Calculated properties

At the SG4 level, NiCd8 [No. 139] shows a computed band gap of 0.00 eV.